Calculations on Na4SeS3 (P3m1) with HSE06 hybrid DFT yield an energy of formation of -0.91 eV/atom.
With r2SCAN meta-GGA, we obtain for Co substituting for Ru (site 2 of 3) in Y4Ru3Rh (P4/mmm) (1 in 12) a substitution energy of 0.65 eV.
Calculations on the (100) surface of tetragonal BaAuIn3 (I4mm, #107) (9.5 Å film) with r2SCAN meta-GGA yield a density of states within about 0.2 eV of the Fermi level of 0.560 states/eV per atom.
Calculations on the (111) surface of cubic Cr2Pt6B (Fm-3m, #225) (13.8 Å film) with PBEsol+DMFT yield a largest lasting moment of a d shell in the paramagnet of 4.321 μB and a largest instantaneous moment of a d shell of 4.412 μB.
With vdW-DF2, we obtain for tetragonal H4NI (P4/nmm, #129) a calculated widest gap near the Fermi level of 3.231 eV and a calculated gap between filled and empty levels of 3.231 eV.
Calculations on a sheet of InGaSSe2 (R3m) (2 layers) with HSE06+D3(BJ) (remark: doubtful: the run may have ended in a false, metastable or unconverged electronic or spin state) yield a calculated band gap of 1.13 eV.
Calculations on tetragonal MgPt5Al2 (I4/mmm, #139) with HSE12 yield a density of states within about 0.2 eV of the Fermi level of 0.213 states/eV per atom.
Calculations on the (11-20) surface of trigonal ordered Ba0.5Sr0.5PtGa (P-3m1, #164) (8.7 Å film) with HSE06 hybrid DFT (remark: doubtful: it includes the strain energy of another functional's geometry) yield a surface energy of 0.76 J/m2.
Calculations on the (110) surface of tetragonal Sc3Ir2Zn (P4/mmm, #123) (4.5 Å film) with HSE06 hybrid DFT (remark: doubtful) yield a density of states within about 0.2 eV of the Fermi level of 0.405 states/eV per atom.
With r2SCAN meta-GGA, we obtain for neutral Va_Si (site 1 of 8) in monoclinic Zr2Ti5NiSi8 (Pm, #6) (32-atom cell) a mean outward shift of the defect site's first shell of neighbours of 0.129 Å and a largest shift of a host atom of 1.001 Å.
Calculations on hexagonal Mo2GaB (P63/mmc, #194) with PET-MAD-S 1.6 (machine-learned potential) yield a volume of 13.6 Å³/atom.
Calculations on orthorhombic MgSiN2 with DFT-LDA yield a calculated widest gap near the Fermi level of 4.183 eV and a calculated gap between filled and empty levels of 4.183 eV. As measured, it has a band gap of 5.6 eV (X-ray emission and absorption).
Calculations on MgZnF2 (R-3m) with r2SCAN meta-GGA yield a lattice constant a of 2.957 Å, a density of 3.294 g/cm³ and a mean distance to the nearest neighbour of 2.213 Å.
Calculations on CaHf4Zn5 (P4/mmm) with DFT (PBEsol) yield a density of states within about 0.2 eV of the Fermi level of 0.431 states/eV per atom, a shear modulus (Hill average) of 46.42 GPa, a Young's modulus (Hill average) of 120.4 GPa, an elastic constant C11 of 128.1 GPa, an elastic constant C12 of 84.73 GPa and an elastic constant C13 of 80.70 GPa.
Calculations on the (11-20) surface of ScInSe2 (R-3m) (5.8 Å film) with HSE06 hybrid DFT yield an ionization energy of 4.55 eV.
With PBEsol+DMFT, we obtain for monoclinic FeTaTe3 (P21/m, #11) a largest lasting moment of a d shell in the paramagnet of 1.885 μB and a largest instantaneous moment of a d shell of 2.343 μB.